{"formula": "TaNiB", "sg": "Cmcm", "case": "at 2 GPa", "xc": "r²SCAN", "maximum first-shell bond length around boron [Å]": 1.787, "dilatation ΔV/V [%]": -0.720}
{"formula": "Hf2WPt", "sg": "P4/mmm", "xc": "HSE", "remark": "without LO-TO splitting", "ω_max(Γ) [1/cm]": 182}
{"formula": "Co2Cu3", "sg": "R-3m, rhombohedral", "xc": "PET-OMat-S (machine-learned potential)", "formation energy per atom [eV per atom]": 0.05}
{"formula": "Ti8Cr", "sg": "I4/mmm, tetragonal", "xc": "HSE", "D(E) averaged from about 0.2 eV below to about 0.2 eV above EF [states/eV per atom]": 1.062}
{"formula": "Sn2PSe2", "sg": "R-3m, rhombohedral", "xc": "rev-vdW-DF2", "D(E) averaged from about 0.2 eV below to about 0.2 eV above EF [states/eV per atom]": 0.262}
{"formula": "SrAs2Se3S", "sg": "P1, triclinic", "case": "P1 order with 36% unlike pairs", "xc": "MN15", "remark": "doubtful: it includes the strain energy of another functional's geometry", "energy relative to the P1 ordering with 54% unlike pairs [meV/atom]": 22.84}
{"formula": "wurtzite CdSe", "sg": "P6_3mc, hexagonal", "case": "+1.2% uniaxial strain along [1-100]", "xc": "HSE", "calculated band gap [eV]": 1.50, "expt.": "unstrained CdSe (P63mc): band gap 1.7 eV (300 K)"}
{"formula": "Pt2Ni3TiAl6", "sg": "Amm2, orthorhombic", "case": "+2.25% uniaxial strain along [100]", "xc": "GGA-PBEsol", "volume per atom [Å^3/atom]": 13.4}